hexagonal Ti₂AlAs₃ in P6̄m2 | DFT (PBE) | electronic density of states near the Fermi level (within about 0.2 eV) 0.479 states/eV per atom